First-principles data

Crystal & Space group & Case & Theory & Remark & Result & experiment \\
\hline
trigonal Cu₃RbSSe & P3m1 & lattice fixed to that of CsCu₃SSe & MS0 & - & theoretical Eg^dir 1.709 eV & - \\
zinc silicate-III & Pnma & (010) plane strained biaxially by +0.5% & r2SCAN & - & theoretical Eg^dir 3.369 eV & unstrained Zn2SiO4 (willemite, R-3): band gap 5.4 eV \\
orthorhombic Al₃PAsSb & C222 & lattice fixed to that of Ga₃PAsSb & WC & - & theoretical Eg^dir 0.810 eV & - \\
tetragonal CuYOTe & P4/nmm & - & CAM-B3LYP & - & theoretical Eg^dir 5.618 eV & - \\
monoclinic InSe & C2/m & +1.12% shear strain between [010] and [100] & TASK & - & theoretical Eg^dir 2.111 eV & unstrained InSe (rhombohedral, R3m): smallest direct gap 1.35 eV \\
rhombohedral Zn₅Hg₂S₅Te₂ & R3m & - & r2SCANh+SOC & - & theoretical Eg^dir 0.417 eV & - \\
PbSnTe2 & R3m & +1.2% uniaxial strain along [1-100] & PBEsol & doubtful: the gap is so narrow that the bands may be crossed or inverted & theoretical Eg^dir 0.813 eV & - \\
tetragonal ordered Cs₁.₅K₀.₅Se & P4̄m2 & lattice fixed to that of Cs₃KS₂ & HSE06 & - & theoretical Eg^dir 2.863 eV & - \\
trigonal MgSe (magnesium selenide) & P3m1 & - & r2SCANh & - & theoretical Eg^dir 3.857 eV & MgSe (zinc blende, F-43m): band gap 4.05 eV (300 K) \\
monoclinic tin titanium sulfide Sn₂TiS₆ & C2/m & lattice fixed to that of Sn₂TiSe₆ & HSE06 & - & theoretical Eg^dir 0.652 eV & - \\
rhombohedral ZnPb₃S₂Se₂ & R3m & - & revM11 & - & theoretical Eg^dir 5.635 eV & - \\
monoclinic beryllium zinc selenide Be₂ZnSe₃ & Cc & (001) plane strained biaxially by +2.4% & PBEsol & - & theoretical Eg^dir 2.580 eV & - \\
rhombohedral lutetium aluminum gallium nitride Lu₂Al₂GaN₅ & R3̄m & - & HSE06 & - & theoretical Eg^dir 3.170 eV; harmonic average of the effective mass of holes over crystal directions 0.535 m_e; polycrystalline shear modulus in the Voigt-Reuss-Hill approximation 115.5 GPa; E_VRH 295.3 GPa; C11 419.7 GPa; C12 147.8 GPa & - \\
cubic Li-Ti-Pt-Al compound LiTiPtAl & F4̄3m & - & HSE06 & - & theoretical Eg^dir 2.149 eV & - \\
rhombohedral Lu₂MgGeO₆ & R3 & (0001) plane strained biaxially by -2.4% & r2SCAN & - & theoretical Eg^dir 5.255 eV & - \\
tetragonal scandium silver chromium oxide ScAgCr₂O₈ & I4̄m2 & - & M06 & - & theoretical Eg^dir 2.894 eV & - \\